{"formula": "TaNbSi4", "sg": "P2", "xc": "PBEsol", "density of states N(E) averaged over approximately E_F ± 0.4 eV [states/eV per atom]": 0.307}
{"formula": "hafnium tungsten carbide (Hf3W3C5)", "sg": "Cm", "case": "+0.5% biaxial strain in the (001) plane", "xc": "PBE", "density of states N(E) averaged over approximately E_F ± 0.4 eV [states/eV per atom]": 0.363}
{"formula": "ruthenium cobalt palladium silicide (RuCo2PdSi8)", "sg": "P4/mmm", "xc": "r2SCAN", "density of states N(E) averaged over approximately E_F ± 0.4 eV [states/eV per atom]": 0.303}
{"formula": "NiIn4", "sg": "Ccce", "case": "+2% biaxial strain in the (001) plane", "xc": "PBEsol", "density of states N(E) averaged over approximately E_F ± 0.4 eV [states/eV per atom]": 0.496}